Calculated properties

1. In5Pt (space group I4/mcm): PBEsol bulk modulus B0 71 GPa